Simulation summary

At the r2SCAN+rVV10 level, Ba$_{6}$P$_{2}$N (P2$_{1}$/c) shows an elastic constant C$_{46}$ of 0.9 GPa.

At the r²SCAN level, SnAlZr$_{4}$N$_{2}$ (P$\bar{6}$m2) shows a volume-specific absorption cross-section σ$_{abs}$/V of a small sphere in H₂O (400–700 nm) of 13 μm²/μm³ and a volume-specific absorption cross-section σ$_{abs}$/V of a small sphere in H₂O (700–1350 nm) of 6.0 μm²/μm³.

According to r²SCAN, AlPt$_{2}$Mg$_{2}$ (C2/c) has an ε$_{2}$ at 3 eV excluding the intraband (Drude) term of 9.8 and an ε$_{2}$ at 5 eV excluding the intraband (Drude) term of 5.5.

According to r²SCAN, Pd$_{4}$Ca$_{2}$SbAs$_{3}$ (P$\bar{4}$m2) has an unscreened free-carrier plasma energy ħω_p of 4.02 eV, a lowest plasmon energy of 14.20 eV, a −ε$_{1}$/ε$_{2}$ at 633 nm of 0.87, a solar absorptance α$_{s}$ (opaque) of 39 %, a T$_{vis}$ of a 10 nm film of 53 % and a hyperbolic bandwidth of 0.00 eV.